Calculated properties

At the PBEsol level, Nd2BiO2 [I4/mmm, tetragonal] shows a net magnetic moment of 1.22 μB per atom.
At the MACE-MPA-0 (machine-learned potential) level, SnCd2ZnO4 [Imma, orthorhombic] shows a shear modulus (Hill average) of 16.80 GPa, a Young's modulus (Hill average) of 47.16 GPa, a Poisson's ratio (Hill average) of 0.404, a longitudinal speed of sound in a polycrystal of 3.843 km/s, a transverse speed of sound in a polycrystal of 1.542 km/s and an elastic Debye temperature of 216.3 K.
At the PBEsol+D3 level, NaLi2BiBr6 [R-3, rhombohedral] (biaxially strained by +2.25% in the (0001) plane, cell otherwise fixed) shows a computed smallest direct gap of 3.454 eV.
According to HSE06, ScGaSe2O6F2 [Pm, monoclinic] has a computed smallest direct gap of 5.248 eV.
At the r2SCAN+rVV10 level, Zr2InC [R-3m, rhombohedral] shows a volume of 18.2 Å³ per atom.
According to SG4, Hf2TiSe4Te2 [P3m1, trigonal] (+4.5% shear, axes [11-20] and [0001]) has a computed band gap of 0.00 eV.
According to DD-RSH-CAM, Ca2SSe [R-3m, rhombohedral] has a computed smallest direct gap of 4.563 eV.
At the r2SCAN level, Cr6PdPtN2 [Fm-3m, cubic] (+4.5% shear, axes [001] and [110]) shows a mean distance to the nearest neighbour of 2.052 Å, a shortest distance from Pt to its first shell of neighbours of 2.649 Å and a longest distance from Pt to its first shell of neighbours of 2.735 Å.
At the PET-MAD-S 1.6 (machine-learned potential) level, Ta2SiC [Immm, orthorhombic] (remark: without LO-TO splitting) shows a highest zone-center phonon frequency of 799 cm⁻¹.
According to HSE06, barium zinc oxide (BaZnO2) [Cmcm, orthorhombic] (under biaxial strain of -1% in the (001) plane) has a longest distance from Ba to its first shell of neighbours of 2.739 Å and a strain normal to the (001) plane of 0.687 %.
At the HSE06 level, InScTe [P4/nmm, tetragonal] shows a computed band gap of 0.00 eV.
According to r2SCAN, HfSnO4 [Cmmm, orthorhombic] (remark: without LO-TO splitting) has a highest zone-center phonon frequency of 785 cm⁻¹.
At the SevenNet-0 (machine-learned potential) level, LiAuP2 [C2/m] shows a formation energy of -0.36 eV per atom.
According to DD-r2SCANH, Mg4SnSiO8 [F-43m, cubic] has a computed band gap of 6.65 eV.
According to r2SCAN, Ge2Sn4SiC [Amm2, orthorhombic] has a lowest optical phonon at the zone centre (negative if imaginary) of 47.64 cm⁻¹.
According to PBEsol, Ga3AlP2Sb2 [P3m1, trigonal] (lattice parameters set to Ga3AlAs2Sb2 values) has a density of states within about 0.2 eV of the Fermi level of 0.054 states/eV per atom.